Calculated properties

Calculations on the initial uptake of tetrakis(dimethylamido)zirconium after the inhibitor (dimethylamino)trimethylsilane (100 Pa; a full layer wherever it stays) on bare copper(111) versus amorphous SiO2, OH coverage 4.1 nm⁻² (precursor at 10 Pa) with transition-state theory on rev-vdW-DF2//r2SCAN+rVV10 (no better than guessing on published processes) (remark: this method missed its lab check on sticking probabilities; first steps on ideal surfaces, not a film's selectivity; one patch of a glass that a learned potential made; the slab has a lower form; this approach missed its lab check on selectivity; uptake on Cu(111) may be too high; uptake on SiO2 may be too high) yield a log10(R_Cu(111)/R_SiO2) for uptake at 150 °C of 22.8 and a log10(R_Cu(111)/R_SiO2) for uptake at 250 °C of 19.4.